Relaxed structures from a DFT study of the etch step (*N)SnF3 + HF(g) → *NH + SnF4(g) (HF breaking the last Sn-N back bond; once the site has reacted with 2 HF; Sn in place of the reacting Si atom; the site also has a dative bond to *NH; the site also has a dative bond to *NH2) on β-Si3N4(0001) with 6.0 NH2 and 6.0 NH per nm²

They can include metastable forms, forms that only their symmetry keeps from distorting, and reference structures, such as a clean host or a free molecule. Many lattices were held, and may come from another functional. Learned potentials proposed many of the starting structures, and made any amorphous part.

A slab (4 F, 46 H, 68 N, 44 Si and 1 Sn atoms), relaxed in r2SCAN+rVV10 with the first 60 atoms held:
163
Lattice="13.1581 0 0 -6.5791 11.3953 0 0 0 25" pbc="T T F"
H 10.907 0.976 6
H 6.859 1.361 6
H 1.971 1.461 6
H 4.328 4.775 6
H 0.28 5.159 6
H 8.55 5.26 6
H -2.251 8.573 6
H 6.859 8.958 6
H 1.971 9.058 6
H 4.546 1.866 6.36
H -0.657 2.727 6.36
H 9.269 3.005 6.359
H -2.033 5.664 6.36
H 5.922 6.525 6.36
H 2.689 6.803 6.359
H 4.546 9.463 6.36
H -0.657 10.323 6.36
H -3.89 10.602 6.359
N 8.772 0 7.197
Si 10.487 0.212 7.197
Si 7.731 1.379 7.197
Si 1.52 2.207 7.197
N -0.203 2.392 7.197
N 4.609 2.426 7.197
N 8.752 2.779 7.197
N 2.193 3.798 7.197
Si 3.908 4.011 7.197
Si 1.152 5.177 7.197
Si 8.099 6.006 7.197
N -1.97 6.225 7.197
N 6.376 6.191 7.197
N 2.173 6.577 7.197
N -4.386 7.597 7.197
Si -2.672 7.809 7.197
Si 7.731 8.975 7.197
Si 1.52 9.804 7.197
N -0.203 9.989 7.197
N 4.609 10.023 7.197
N -4.406 10.375 7.197
N 4.386 0 8.649
N 10.985 1.02 8.649
N 1.97 1.372 8.649
N 6.783 1.406 8.649
Si 5.059 1.591 8.649
Si -1.152 2.42 8.649
Si 9.251 3.586 8.649
N -2.193 3.799 8.649
N 4.406 4.818 8.649
N 0.203 5.205 8.649
N 8.549 5.171 8.649
Si -1.52 5.389 8.649
Si 5.427 6.218 8.649
Si 2.672 7.384 8.649
N 4.386 7.597 8.649
N -2.173 8.617 8.649
N 1.97 8.969 8.649
N 6.782 9.003 8.649
Si 5.059 9.188 8.649
Si -1.152 10.017 8.649
Si -3.908 11.183 8.649
N 8.786 0.001 10.114
Si 10.503 0.198 10.11
Si 7.746 1.379 10.086
Si 1.494 2.211 10.114
N -0.233 2.402 10.127
N 4.6 2.414 10.085
N 8.754 2.787 10.088
Si 3.913 4.006 10.107
Si 1.153 5.184 10.116
Si 8.076 6.006 10.1
N -1.944 6.236 10.086
N 6.356 6.192 10.091
N 2.18 6.581 10.092
N 8.775 7.585 10.115
Si -2.668 7.809 10.1
Si 7.736 8.962 10.095
Si 1.519 9.805 10.099
N -0.207 10 10.091
N 4.633 10.017 10.096
N -4.373 10.344 10.08
N 2.191 3.778 10.157
N 6.799 1.4 11.528
Si 5.09 1.605 11.538
Si -1.26 2.469 11.535
Si 9.202 3.621 11.541
Si 2.677 7.408 11.548
N -2.186 8.627 11.547
N 1.982 8.984 11.54
N 6.803 9.011 11.548
Si -3.841 11.089 11.55
N 4.404 0.025 11.595
H 0.848 0.719 11.64
N 11.003 1.001 11.582
N 1.76 1.199 11.589
N 10.908 3.862 11.578
N 4.399 4.808 11.551
N 0.215 5.198 11.574
N 8.491 5.175 11.552
Si -1.504 5.43 11.553
Si 5.412 6.202 11.557
N 4.394 7.596 11.632
Si 5.085 9.178 11.557
Si -1.146 10.015 11.551
N 4.578 2.469 12.903
N 8.727 2.723 12.913
N 6.404 6.196 12.943
N -2.014 6.29 12.939
N 2.176 6.556 12.934
N -0.161 10.005 12.935
N 4.577 10.041 12.932
N -4.296 10.21 12.923
Si 7.73 1.341 12.981
Si 3.904 4.039 13.036
Si 8.092 5.986 13.03
Si -2.72 7.851 13.014
Si 7.723 8.937 13.025
Si 1.526 9.785 13.018
Si 10.459 0.186 13.051
N -0.483 2.596 13.107
Si 1.17 5.187 13.053
N 8.749 7.566 13.125
N 2.174 11.379 13.117
N 2.218 3.847 13.239
H -0.564 3.562 13.468
H 4.232 1.828 13.62
H -2.463 5.65 13.597
H 2.917 6.54 13.635
H -1.134 2.065 13.748
H 9.304 2.895 13.729
H 6.034 6.824 13.655
H 4.275 9.408 13.671
H -0.714 9.666 13.733
Sn 1.454 2.043 13.823
H -4.123 10.738 13.775
F 0.461 0.354 14.173
H 6.096 2.164 14.428
N 4.385 4.905 14.445
N 0.141 5.129 14.416
N 8.693 5.204 14.441
N 6.749 8.886 14.439
N 2.06 8.993 14.441
F 3.021 1.031 14.541
N 10.93 0.974 14.503
N 6.839 1.469 14.489
N -2.133 8.628 14.453
H 5.363 5.054 14.646
H -0.58 5.811 14.577
H 1.754 8.053 14.643
H 6.283 9.754 14.67
H 6.416 0.595 14.788
H 8.385 4.302 14.78
H 11.762 0.648 14.98
H -2.76 9.243 14.954
H 10.228 1.342 15.139
H -1.637 8.033 15.104
H 0.426 4.59 15.226
H 8.846 5.828 15.222
H 7.252 8.545 15.25
H 3.866 4.649 15.276
H 2.111 9.567 15.273
H 7.861 1.97 15.396
F 0.964 2.671 15.628
F 8.665 2.397 15.886

A slab (3 F, 45 H, 68 N, 44 Si and 1 Sn atoms), relaxed in r2SCAN+rVV10 with the first 60 atoms held:
161
Lattice="13.1581 0 0 -6.5791 11.3953 0 0 0 25" pbc="T T F"
H 10.907 0.976 6
H 6.859 1.361 6
H 1.971 1.461 6
H 4.328 4.775 6
H 0.28 5.159 6
H 8.55 5.26 6
H -2.251 8.573 6
H 6.859 8.958 6
H 1.971 9.058 6
H 4.546 1.866 6.36
H -0.657 2.727 6.36
H 9.269 3.005 6.359
H -2.033 5.664 6.36
H 5.922 6.525 6.36
H 2.689 6.803 6.359
H 4.546 9.463 6.36
H -0.657 10.323 6.36
H -3.89 10.602 6.359
N 8.772 0 7.197
Si 10.487 0.212 7.197
Si 7.731 1.379 7.197
Si 1.52 2.207 7.197
N -0.203 2.392 7.197
N 4.609 2.426 7.197
N 8.752 2.779 7.197
N 2.193 3.798 7.197
Si 3.908 4.011 7.197
Si 1.152 5.177 7.197
Si 8.099 6.006 7.197
N -1.97 6.225 7.197
N 6.376 6.191 7.197
N 2.173 6.577 7.197
N -4.386 7.597 7.197
Si -2.672 7.809 7.197
Si 7.731 8.975 7.197
Si 1.52 9.804 7.197
N -0.203 9.989 7.197
N 4.609 10.023 7.197
N -4.406 10.375 7.197
N 4.386 0 8.649
N 10.985 1.02 8.649
N 1.97 1.372 8.649
N 6.783 1.406 8.649
Si 5.059 1.591 8.649
Si -1.152 2.42 8.649
Si 9.251 3.586 8.649
N -2.193 3.799 8.649
N 4.406 4.818 8.649
N 0.203 5.205 8.649
N 8.549 5.171 8.649
Si -1.52 5.389 8.649
Si 5.427 6.218 8.649
Si 2.672 7.384 8.649
N 4.386 7.597 8.649
N -2.173 8.617 8.649
N 1.97 8.969 8.649
N 6.782 9.003 8.649
Si 5.059 9.188 8.649
Si -1.152 10.017 8.649
Si -3.908 11.183 8.649
N 8.785 0.002 10.112
Si 10.5 0.198 10.107
Si 7.742 1.38 10.096
Si 1.495 2.212 10.114
N -0.232 2.403 10.127
N 4.602 2.411 10.089
N 8.754 2.787 10.086
Si 3.915 4.002 10.107
Si 1.153 5.184 10.116
Si 8.074 6.007 10.096
N -1.945 6.237 10.085
N 6.355 6.192 10.091
N 2.18 6.581 10.092
N 8.773 7.585 10.115
Si -2.67 7.809 10.099
Si 7.736 8.964 10.095
Si 1.518 9.807 10.098
N -0.207 9.997 10.091
N 4.634 10.018 10.095
N -4.373 10.346 10.082
N 2.191 3.778 10.158
N 6.808 1.407 11.544
Si 5.101 1.606 11.547
Si -1.262 2.471 11.531
Si 9.199 3.619 11.539
N 8.489 5.176 11.549
Si 2.675 7.41 11.545
N -2.193 8.627 11.546
N 1.984 8.984 11.537
N 6.802 9.013 11.548
N 4.407 0.024 11.598
H 0.848 0.715 11.636
N 11.006 1.001 11.58
N 1.759 1.2 11.59
N 10.906 3.863 11.577
N 4.395 4.809 11.551
N 0.213 5.199 11.574
Si -1.506 5.431 11.551
Si 5.407 6.202 11.553
N 4.392 7.596 11.628
Si 5.083 9.176 11.553
Si -1.147 10.012 11.551
Si -3.836 11.091 11.551
N 4.571 2.474 12.9
N 8.738 2.725 12.915
N 6.399 6.206 12.939
N -2.02 6.29 12.937
N 2.177 6.559 12.934
N -0.16 9.984 12.929
N 4.574 10.037 12.928
N -4.298 10.215 12.925
Si 10.448 0.18 13.034
Si 7.718 1.353 13.032
Si 3.901 4.037 13.035
Si 8.086 5.995 13.016
Si -2.722 7.853 13.015
Si 7.721 8.943 13.025
Si 1.525 9.787 13.014
N -0.483 2.605 13.103
Si 1.17 5.192 13.052
N 8.746 7.569 13.132
N 2.171 11.378 13.11
N 2.213 3.851 13.244
H -0.551 3.577 13.452
H -2.454 5.649 13.604
H 2.924 6.533 13.629
H 6.035 6.849 13.642
H 4.308 1.842 13.656
H 9.375 2.867 13.69
H 4.251 9.404 13.659
H -0.715 9.701 13.742
Sn 1.46 2.041 13.816
H -1.134 2.104 13.752
H -4.112 10.738 13.777
F 0.437 0.364 14.163
N 4.38 4.913 14.442
N 0.136 5.136 14.413
N 8.656 5.173 14.428
N 6.745 8.892 14.438
N 2.065 8.992 14.438
N 10.904 0.976 14.501
N 6.89 1.464 14.527
N -2.143 8.628 14.457
F 3.007 1.027 14.557
H 6.214 2.214 14.606
H 5.358 5.074 14.632
H -0.577 5.826 14.578
H 1.758 8.05 14.629
H 8.243 4.281 14.667
H 6.264 9.757 14.651
H 6.472 0.612 14.878
H 11.761 0.67 14.952
H -2.775 9.226 14.971
H -1.611 8.05 15.094
H 10.165 1.139 15.172
H 0.422 4.595 15.222
H 8.707 5.765 15.248
H 3.869 4.651 15.276
H 7.259 8.581 15.255
H 2.076 9.564 15.272
F 0.937 2.667 15.618
